Calculated properties

crystal & functional & cell volume per atom [Å3/atom] \\
\hline
elpasolite cesium sodium lanthanum chloride & PBEsol+D3(BJ) & 30.9 \\